Y<sub>2</sub>MoO<sub>2</sub> (space group I4/mmm) was studied in r2SCAN, where its Debye temperature from elastic constants equals 343.1 K.
Within r2SCAN, Hg<sub>4</sub>SrAs<sub>2</sub> (space group R-3m) is found to have a lattice parameter a of 5.028 angstrom, a lattice parameter c of 24.50 angstrom, a theoretical density of 9.658 g/cm³, a mean nearest-neighbour (NN) spacing of 2.929 angstrom and an average distance between As and its 11 nearest neighbours of 3.217 angstrom.
NbIr<sub>3</sub> (space group P6<sub>3</sub>/mmc) was studied in LAK (remark: doubtful: it includes the strain energy of another functional's geometry), where its formation energy equals -0.71 eV/atom.
ZrNiAuSi<sub>2</sub> (space group I-4m2) was studied in r2SCAN, where its mean atomic volume equals 15.3 Å^3/atom.